At the DFT (LDA) level, polar orthorhombic (Pca21) ZrO2 with Al on 3.12% of the cation sites, Gd on 3.12% of the cation sites and compensating vacancies on 1.56% of the O sites (stress-free, one quasi-random Zr30AlGdO63 cell, uniform polarization reversal with oxygen crossing the cation planes, through Pbcm) (remark: the same calculation in r2SCAN+rVV10 missed its lab check; real films switch at far lower fields) shows an intrinsic coercive field from the path's steepest slope (forward) of 12.9 MV/cm and an intrinsic coercive field from the path's steepest slope (backward) of 12.8 MV/cm.